| Formula | Case | Functional | Remark | Result |
|---|---|---|---|---|
| HCl adsorbed on hydroxylated bixbyite In2O3(111), with 3.4 bridging OH per nm² | coverage 0.56 per nm², intact | r2SCAN+rVV10 | at best metastable, as a reacted form is lower in r2SCAN+rVV10 | shortest nonbonded distance from adsorbate Cl to surface O 2.96 Å; largest change in Cl-H bond length on adsorption 0.007 Å |
| Cl<sub>2</sub>/O-terminated TiN(111), O filling the next N layer, one in three O bearing H | coverage 1.08 per nm², intact | r2SCAN+rVV10 | an idealized termination; at best metastable, as a reacted form is lower in r2SCAN+rVV10 | shortest nonbonded distance from adsorbate Cl to surface O 2.42 Å; largest change in Cl-Cl bond length on adsorption 0.080 Å |
| SiCl4 adsorbed on α-quartz SiO2(10-10) with 7.6 vicinal silanols per nm² | coverage 0.76 per nm², intact | r2SCAN+rVV10 | - | shortest nonbonded distance from adsorbate Cl to surface O 3.27 Å; largest change in Si-Cl bond length on adsorption 0.005 Å |
| Cl adatom on clean α-MoO<sub>3</sub>(010) | coverage 0.77 per nm² | r2SCAN+rVV10 | - | shortest nonbonded distance from adsorbate Cl to surface O 2.58 Å |